Crystal  Case  Theory  Remark  low end of the range for log10 of the rate of uptake on Cl-capped SiGe normalised to that on SiO2 at 400 °C  low end of the range for log10 of the rate of uptake on Cl-capped SiGe normalised to that on SiO2 at 500 °C  low end of the range for log10 of the rate of uptake on Cl-capped SiGe normalised to that on SiO2 at 600 °C  Upper bound of the log10 uptake rate on chlorine-terminated SiGe relative to SiO2 at 400 °C  Upper bound of the log10 uptake rate on chlorine-terminated SiGe relative to SiO2 at 500 °C  Upper bound of the log10 uptake rate on chlorine-terminated SiGe relative to SiO2 at 600 °C
(2×1)-reconstructed Si0.5Ge0.5(100) with every dimer atom capped by one Cl, versus a-SiO2 bearing 4.1 OH nm⁻²  initial uptake of Si3H8 with no inhibitor, P_prec = 10 Pa  transition-state theory on optB88-vdW//r2SCAN+rVV10 (no better than guessing on published processes)  r2SCAN+rVV10 missed its lab check on sticking probabilities; first steps on ideal surfaces, not a film's selectivity; one patch of a glass that a learned potential made; the limits are for a further step that takes 1 s or no time; the slab has a lower form; this approach missed its lab check on selectivity; uptake on Cl-terminated SiGe may be too low  -5.2  -4.5  -4.0  -1.9  -1.6  -1.4